DFT-HSE06 gives MoRuGe4 (Cm) a V/N of 15.9 Å³/atom.
DFT-r2SCAN gives Sr2ZnSbO6 (Fm-3m) a V/N of 12.7 Å³/atom.
r²SCAN+rVV10 predicts that LuInN2 (R-3m) has a V/N of 12.9 Å³/atom.
DFT-r2SCAN gives ScMo3B8 (P6/mmm) a V/N of 8.9 Å³/atom.